- bare W(110) slab, C atom (bonded to H and 2 C, and to 2 W of the surface) of intact adsorbed ZrCp(NMe2)3, adsorbed at an areal density of 0.88/nm²: r2SCAN on r2SCAN+rVV10 geometries (remark: partly dissociated, with a bond stretched by over 18%) Bader atomic charge q(C) in the electronic ground state -0.28 e, Bader charge on C in the core-hole state, including the charge of the hole -1.20 e, ΔN_Bader of the adsorbate (core-hole state minus ground state, overestimates charge transfer) 0.83
- gaseous Co(CO)(NO)(PH3), name: carbonyl(nitrosyl)(phosphine)cobalt: G0W0@ωB97X-D3(BJ)//ωB97X-D3(BJ) (remark: not checked against measurements; spin-contaminated) electron binding energy of occupied level 1, numbered downward from the highest with degenerate levels taken together 7.5 eV, electron binding energy of occupied level 2, numbered downward from the highest with degenerate levels taken together 7.7 eV, electron binding energy of occupied level 3, numbered downward from the highest with degenerate levels taken together 7.8 eV, electron binding energy of occupied level 4, numbered downward from the highest with degenerate levels taken together 8.1 eV, electron binding energy of occupied level 5, numbered downward from the highest with degenerate levels taken together 8.2 eV, electron binding energy of occupied level 6, numbered downward from the highest with degenerate levels taken together 8.5 eV
- reaction Ru(C2H5)(Cp)* → Ru(C2H5)* + (Cp)* on Ru(10-15): harmonic transition-state theory on rev-vdW-DF2 (remark: this method missed its lab check on barriers; an adsorbate's ring lies on the surface, and has nearly left its metal) log10(k_f/s⁻¹) at 200 °C 11.5, log10(k_f/s⁻¹) at 300 °C 11.8, log10(k_f/s⁻¹) at 400 °C 12.0
- monoclinic O₂Zr, indium dopant on a zirconium site (In_Zr), charge +1, spin 1, about C1 symmetry, nucleus: O with 1 In at 2.08 Å and 2 Zr at 2.08 to 2.12 Å, 2.78 Å from the atom with the most spin: PBEsol on HSE06 geometries (remark: a lower, rearranged state exists) ¹⁷O isotropic hyperfine coupling constant -3.43 MHz, anisotropic part b of the ¹⁷O hyperfine interaction (A∥ = a_iso + 2b) 4.40 MHz, e²qQ/h for ¹⁷O -1.84 MHz, local spin population from Voronoi analysis 0.110 electrons
- a Si vacancy near the interface of SiO2 on 4H-SiC(1-100), 5.6 Å into the 4H-SiC from interface 2, at a site bonded to 4 C, Fermi level at the VBM of 4H-SiC, against Si: DFT (r2SCAN) (remark: one site in one model; not checked against measurements) formation energy, charge state -1 8.52 eV, formation energy, charge state -2 10.60 eV, formation energy, charge state -3 13.09 eV, formation energy, charge state -4 16.05 eV
- SnSSe-on-GaSe heterobilayer in the AbbA BcA stacking, SnSSe planes S-Sn-Se bottom to top, stacking sequence read from the bottom up, capital letters denote anions, lattice-matched by strain: optB86b-vdW (remark: not checked against measurements) valence band maximum with respect to the top-surface vacuum level -5.716 eV, conduction band minimum relative to the top vacuum level -5.265 eV
- Si dangling bond (backed by three N) with P in place of the Si near the interface of SiO2 on Si3N4 (model 2), a-Si₃N₄ side of interface 1, d = 2.3 Å: TASK (remark: one site in one model; a metastable level in HSE06; its depth differs with its charge; the same calculation in HSE06 missed its lab check) (0/-1) charge transition level above the VBM of amorphous Si₃N₄ 2.74 eV
- amorphous oxide of Ga and Zn in the atomic ratio 2:1, Ga atom (with a share of the trapped electrons; neighbours O at 1.87, 1.90 and 1.93 Å; nearest metal Ga at 2.46 Å; 3.48 Å from the defect) at an O vacancy holding one H (charge -1; as H on metal; the missing O was bonded to 2 Ga and 1 Zn; nearest metals Ga at 1.6 Å, Zn at 1.8 Å, Ga at 3.1 Å, Zn at 3.4 Å and Ga at 3.5 Å): HSE06 ΔSCF on r2SCAN geometries (remark: not checked against measurements; a learned potential made the glass; metals trap two of the electrons; without the cell's charged background, about 0.2 eV higher per unit of positive charge) XPS chemical shift ΔE_b of the Ga 2p level relative to its mean in the defect-free film -0.76 eV
- SiH₂I₂ on fluorinated anatase TiO₂(101), 5.2 terminal + 5.2 bridging F per nm², adsorbed without dissociation, 0.86/nm²: r2SCAN+rVV10 (remark: not checked against measurements; at best metastable, as a reacted form is lower in r2SCAN+rVV10) E_ad (negative values indicate attraction to the surface) -0.44 eV
- HfO2 (Pca21), Al on Hf's site next to Ti on Hf's site, in its lowest form at each charge: hybrid DFT (HSE06) (remark: not checked against measurements) E_f(strained) − E_f(unstrained) for q = -1 at E_F = E_VBM, hydrostatic ΔV/V_0 = -1.5% -110 meV, E_f(strained) − E_f(unstrained) for q = -1 at E_F = E_VBM, hydrostatic ΔV/V_0 = +1.5% 70 meV, ΔE_form (-2% biaxial strain, (001) plane, q = -1, E_F at VBM) -344 meV, ΔE_form (+2% biaxial strain, (001) plane, q = -1, E_F at VBM) 16 meV, change in defect formation energy at -1% strain under uniaxial stress along [100], charge state -1, Fermi level at the VBM 19 meV, change in defect formation energy at +1% strain under uniaxial stress along [100], charge state -1, Fermi level at the VBM -55 meV
- SiHCl3 adsorbed on hydroxylated rutile SnO2(110), with 4.7 terminal OH and 4.7 bridging OH per nm², coverage 0.78 per nm², intact: r2SCAN+rVV10 (remark: not checked against measurements; depends on the slab's thickness) E_ad (negative values indicate attraction to the surface) -0.48 eV
- Si–O bond cleavage in SiF₃-OZr(OH)₃ (zirconium silicate cluster model) by OH⁻ in aqueous solution, 3 additional explicit water molecules, 1 M etchant, associative pathway, not the lowest path found: ωB97M-V/C-PCM//B3LYP-D4 (remark: this method missed its lab check; the metal has fewer neighbors than in many solids, so may react far more easily than its film; the metal may hold too few waters; forms with a further bridge, which can be much lower, were left out) overall free-energy barrier ΔG‡ (25 °C, largest climb from the reactants or any earlier minimum) 67.3 kJ mol⁻¹